Simulation summary

We ran SevenNet-l3i5+D3(BJ) (machine-learned potential) on orthorhombic lanthanum dititanate (#36) (-1% biaxial strain in the (010) plane) and found that its strain energy E_s is 2.721 meV per atom and its mean in-plane stress σ_∥ (positive = tensile) is -3.530 GPa.
We ran CHGNet 0.3.0 (machine-learned potential) on Mg2CdZn5Se8 (R3m) (-2% biaxial strain in the (0001) plane) and found that its strain energy E_s is 3.849 meV per atom and its mean in-plane stress σ_∥ (positive = tensile) is -1.289 GPa.
We ran PET-OMat-S (machine-learned potential) on CrSb₂ (chromium diantimonide) (#43) (-3% biaxial strain in the (010) plane) and found that its strain energy E_s is 12.84 meV per atom and its mean in-plane stress σ_∥ (positive = tensile) is -2.506 GPa.
When Ge₂Sb₂Se₅ (#8) (+1.6% biaxial strain in the (010) plane, other dimensions held) is calculated with r2SCAN meta-GGA, the strain energy E_s is 2.623 meV per atom and the mean in-plane stress σ_∥ (positive = tensile) is 0.990 GPa.
We ran PET-OMat-S (machine-learned potential) on lonsdaleite-type tin (-3% biaxial strain in the (11-20) plane) and found that its strain energy E_s is 15.37 meV per atom and its mean in-plane stress σ_∥ (positive = tensile) is -2.141 GPa.
When Co₇Fe₃ (#38) (-2% biaxial strain in the (001) plane) is calculated with EAM (force field), the strain energy E_s is 6.957 meV per atom and the mean in-plane stress σ_∥ (positive = tensile) is -5.208 GPa.
When SiO2 (Fd-3m) (+2.4% uniaxial strain along [111]) is calculated with Vashishta (force field), the strain energy E_s is 2.295 meV per atom and the σ (uniaxial, tension positive) is 1.755 GPa.
We ran PET-MAD-S 1.6 (machine-learned potential) on a nanosheet of Sb₄Se₃Te₃ (-1.5% biaxial strain in its plane) and found that its strain energy E_s is 3.162 meV per atom and its average in-plane stress (tensile positive) is -1.155 N/m.
We ran DFT (PBE) on CuAgO (#67) (+1% uniaxial strain along [001]) and found that its strain energy E_s is 0.107 meV per atom and its σ (uniaxial, tension positive) is 0.095 GPa.
When In₂CuCoLi₄ (#160) (+1.5% biaxial strain in the (11-20) plane) is calculated with MACE-MPA-0 (machine-learned potential), the strain energy E_s is 2.214 meV per atom and the mean in-plane stress σ_∥ (positive = tensile) is 1.463 GPa.
When Ti₃SrBa₂O₉ (#65) (-1.6% uniaxial strain along [100]) is calculated with rigid-ion Morse (force field), the strain energy E_s is 2.503 meV per atom and the σ (uniaxial, tension positive) is -4.016 GPa.
When GaN (gallium nitride) (-0.5% biaxial strain in the (0001) plane) is calculated with GFN1-xTB (tight binding), the strain energy E_s is 0.438 meV per atom and the mean in-plane stress σ_∥ (positive = tensile) is -1.081 GPa.
We ran PET-OMAD-S (machine-learned potential) on GeSi₃C₃Sn (#156) (+1.5% biaxial strain in the (0001) plane) and found that its strain energy E_s is 4.862 meV per atom and its mean in-plane stress σ_∥ (positive = tensile) is 3.803 GPa.
We ran DFT (PBEsol) on a nanosheet of ZrHfS₂Se₂ (+2% biaxial strain in its plane) and found that its strain energy E_s is 7.783 meV per atom and its average in-plane stress (tensile positive) is 1.642 N/m.
We ran DFT (PBEsol) on GaAlBi2 (P-4m2) (+4.5% shear strain between [100] and [001]) and found that its strain energy E_s is 5.275 meV per atom and its τ is 1.188 GPa.
We ran DFT-LDA on SnGeS₂ (#8) (+0.75% biaxial strain in the (001) plane) and found that its strain energy E_s is 0.430 meV per atom and its mean in-plane stress σ_∥ (positive = tensile) is 0.539 GPa.
When SnZn₂GeO₆ (#146) (+3% biaxial strain in the (0001) plane) is calculated with DFT (PBE) (remark: doubtful), the strain energy E_s is 21.42 meV per atom.
When TaNbN2 (P-6m2) (-1% uniaxial strain along [0001]) is calculated with optB88-vdW, the strain energy E_s is 2.675 meV per atom and the σ (uniaxial, tension positive) is -7.541 GPa.
When Sc2TaVO8 (I-4) (+1.5% biaxial strain in the (001) plane) is calculated with PET-MAD-S 1.6 (machine-learned potential), the strain energy E_s is 5.577 meV per atom and the mean in-plane stress σ_∥ (positive = tensile) is 5.365 GPa.
When edgarbaileyite (Hg₆Si₂O₇) (+2% biaxial strain in the (010) plane) is calculated with MACE-MPA-0 (machine-learned potential), the strain energy E_s is 6.525 meV per atom and the mean in-plane stress σ_∥ (positive = tensile) is 2.829 GPa.
When SnO (tin monoxide) (#31) (+0.5% uniaxial strain along [001]) is calculated with PBE+D3(BJ), the strain energy E_s is -0.023 meV per atom and the σ (uniaxial, tension positive) is 0.060 GPa.
We ran DFT (PBE) on Zn₂HgMgO₄ (#156) (+4.5% shear strain between [0001] and [1-100]) and found that its strain energy E_s is 1.697 meV per atom and its τ is 0.930 GPa.
We ran DFT (PBE) on Co₃Te₄ (#227) (+3% biaxial strain in the (001) plane, other dimensions held) (remark: doubtful) and found that its strain energy E_s is 19.79 meV per atom.
We ran DFT (PBE) on In5PAs4 (I-4) (-3% uniaxial strain along [100]) and found that its strain energy E_s is 4.149 meV per atom and its σ (uniaxial, tension positive) is -1.506 GPa.